With r2SCAN, we obtain for a (010)-oriented surface of monoclinic AuCuNi3Sn2 (Cm, monoclinic) (thickness t = 7.8 Å) a surface energy σ of 1.16 J m⁻².

Calculations on a (110)-oriented surface of tetragonal BeGeAs2 (I-42d, tetragonal) (thickness t = 11.4 Å) with HSE06 yield a surface energy σ of 0.92 J m⁻².

Calculations on a (110)-oriented surface of tetragonal V4MoIr5 (P4/mmm, tetragonal) (thickness t = 3.9 Å) with PET-MAD-S 1.6 (machine-learned potential) yield a surface energy σ of 2.95 J m⁻².

Calculations on a (100)-oriented surface of monoclinic Pd8As2P (C2/m, monoclinic) (thickness t = 20.2 Å) with SCAN+rVV10 (remark: doubtful: it includes the strain energy of another functional's geometry) yield a surface energy σ of 1.39 J m⁻².

With vdW-DF2, we obtain for a (10-10)-oriented surface of rhombohedral ZnPbF6 (R-3, rhombohedral) (thickness t = 7.6 Å) (remark: doubtful: it includes the strain energy of another functional's geometry) a surface energy σ of 0.69 J m⁻².

With PBEsol, we obtain for a (100)-oriented surface of orthorhombic ordered Ga0.6Al0.4P0.6Sb0.4 (Imm2, orthorhombic) (thickness t = 6.1 Å) a surface energy σ of 0.76 J m⁻².

Calculations on the (101) surface of HfNb2Si2 (P4/mbm) (10.8 Å film) with PET-OMAD-S (machine-learned potential) yield a surface energy σ of 2.60 J m⁻².

With PBEsol, we obtain for a (001)-oriented surface of orthorhombic TlCdBr3 (Pnma, orthorhombic) (thickness t = 15.2 Å) a surface energy σ of 0.10 J m⁻².

With PBEsol, we obtain for the (100) surface of Sc2HfGe2 (P4/mbm) (7.1 Å film) a surface energy σ of 2.01 J m⁻².

Calculations on a (010)-oriented surface of monoclinic CaMg3Zn (P2_1/m, monoclinic) (thickness t = 6.4 Å) with r2SCAN yield a surface energy σ of 0.77 J m⁻².

With LDA, we obtain for a (110)-oriented surface of cubic V2MoCr (Fm-3m, cubic) (thickness t = 6.3 Å) (remark: doubtful: it includes the strain energy of another functional's geometry) a surface energy σ of 3.30 J m⁻².

With r2SCAN, we obtain for a (001)-oriented surface of monoclinic PtGaS (P2_1, monoclinic) (thickness t = 8.4 Å) a surface energy σ of 0.69 J m⁻².

With MACE-MPA-0 (machine-learned potential), we obtain for a (100)-oriented surface of tetragonal Au2Cu2SnBi (I4mm, tetragonal) (thickness t = 8.4 Å) a surface energy σ of 0.61 J m⁻².

Calculations on the (100) surface of BaAu3Si (I4mm) (9.3 Å film) with r2SCAN+SOC (remark: doubtful: it includes the strain energy of another functional's geometry) yield a surface energy σ of 0.74 J m⁻².

With PET-MAD-S 1.6 (machine-learned potential), we obtain for a (001)-oriented surface of orthorhombic NbPtAu (Cmcm, orthorhombic) (thickness t = 11.6 Å) a surface energy σ of 1.97 J m⁻².

With r2SCAN, we obtain for a (11-20)-oriented surface of rhombohedral CoCuAl3 (R3m, rhombohedral) (thickness t = 4.1 Å) a surface energy σ of 1.31 J m⁻².

Calculations on a (100)-oriented surface of tetragonal NpOs2Si2 (I4/mmm, tetragonal) (thickness t = 6.2 Å) with PET-OMat-S (machine-learned potential) yield a surface energy σ of 2.32 J m⁻².

With PET-MAD-S 1.6 (machine-learned potential), we obtain for a (11-20)-oriented surface of rhombohedral Ba2Pt2Al (R-3m, rhombohedral) (thickness t = 8.7 Å) a surface energy σ of 0.67 J m⁻².

Calculations on a (11-20)-oriented surface of rhombohedral Li4SrAs2 (R-3m, rhombohedral) (thickness t = 10.9 Å) with SCAN (remark: doubtful: it includes the strain energy of another functional's geometry) yield a surface energy σ of 0.86 J m⁻².

Calculations on a (10-10)-oriented surface of hexagonal SrPd2Al (P6_3/mmc, hexagonal) (thickness t = 3.8 Å) with GAM (remark: doubtful: it includes the strain energy of another functional's geometry) yield a surface energy σ of 1.07 J m⁻².

With MACE-MPA-0 (machine-learned potential), we obtain for a (100)-oriented surface of tetragonal CaNiCN (P4/nmm, tetragonal) (thickness t = 6.8 Å) a surface energy σ of 1.08 J m⁻².

With SevenNet-0 (machine-learned potential), we obtain for a (100)-oriented surface of tetragonal ordered AlP0.2Sb0.8 (I-4, tetragonal) (thickness t = 19.0 Å) a surface energy σ of 0.71 J m⁻².

Calculations on a (110)-oriented surface of orthorhombic HfNbN2 (Pbcm, orthorhombic) (thickness t = 8.0 Å) with PBEsol yield a surface energy σ of 2.68 J m⁻².

Calculations on a (100)-oriented surface of tetragonal ScFeSi (I4/mmm, tetragonal) (thickness t = 9.6 Å) with MACE-MPA-0 (machine-learned potential) yield a surface energy σ of 1.86 J m⁻².